Simulation summary

crystal  symmetry  theory  remark  result
La4Se3SCl4  Pm  HISS+SOC  -  average volume per atom 24.8 Å3/atom
ordered In0.5Al0.5As0.25Sb0.75  P-4m2  TPSS  doubtful: the gap is so narrow that the bands may be inverted  orientationally averaged effective hole mass (harmonic average) 0.059 m0
GaAs  P63/mmc  PET-OMAD-S (machine-learned potential)  -  E − EZB 287.6 meV per atom
Ni9GaGe2  P-3m1  HSE06 hybrid DFT  -  net magnetic moment μ 0.42 μ_B/atom
Ta8Co3C  P422  r2SCAN meta-GGA  -  crystallographic density Dx 15.36 g/cc; average nearest-neighbor distance 2.502 Å; unit cell dimension a 5.971 Å; lattice parameter c 4.961 Å; average of the 10 shortest interatomic distances from the Co site 2.553 Å
Zr3S4Se2  Cm  HSE06 hybrid DFT  -  calculated minimum direct band gap 1.588 eV
K3LuTa2O8  P-3m1  DFT (PBEsol)  -  average volume per atom 17.1 Å3/atom
Mo2ReSSe5  Cm  rVV10  -  average volume per atom 20.6 Å3/atom